First-principles data

1. Be27PoS26 in R3m, (11-20) surface: DFT (r2SCAN) surface energy per unit area 0.63 J/m²
2. V-W compound VW in Pm-3m, (110) face: DFT (r2SCAN) surface energy per unit area 3.14 J/m²
3. lanthanum nickel borocarbide(112) surface in I4/mmm, no spin: DFT (r2SCAN) surface energy per unit area 1.31 J/m²
4. Mn₃CoAs₄ (manganese cobalt arsenide) in P-3m1, (10-13) face: DFT (r2SCAN) surface energy per unit area 0.88 J/m²
5. Lu₂InSi₂ (lutetium indium silicide) in Pbam, (210) face: DFT (r2SCAN) surface energy per unit area 1.01 J/m²
6. Ca₃AlP₃ (calcium aluminum phosphide) in Pnma, (102) face: DFT (r2SCAN) (remark: perhaps lowered by a distortion) surface energy per unit area 0.81 J/m²
7. Cu2SeS in I-42d, (001) surface: DFT (PBEsol) surface energy per unit area 0.47 J/m²
8. W3TeS5 in Cmc21, (001) surface: r2SCAN+rVV10 surface energy per unit area 0.20 J/m²
9. Hf2Ti19Al39 in Pmmm, (101) surface: DFT (r2SCAN) surface energy per unit area 1.97 J/m²
10. KNd2CuS4 in Cmcm, (130) surface, another cut: DFT (r2SCAN) (remark: may be polar) surface energy per unit area 0.69 J/m²
11. MgIn₂Ti(BO₃)₄(110) surface in P-1: DFT (r2SCAN) surface energy per unit area 1.00 J/m²
12. hafnium silicate(110) surface in I4₁/amd: r2SCAN+rVV10 surface energy per unit area 1.74 J/m²
13. SrCa(O₂)₂(111) surface in C2: DFT (r2SCAN) surface energy per unit area 0.68 J/m²
14. Sc₂₀O₁₉ (scandium oxide) in I4/m, (110) face: r2SCAN+rVV10 surface energy per unit area 1.59 J/m²
15. PtSbAs(010) surface in Pbca: r2SCAN+rVV10 surface energy per unit area 1.19 J/m²
16. Nb-Fe-Sn compound NbFeSn in P-62m, (11-21) face: DFT (r2SCAN) surface energy per unit area 1.27 J/m²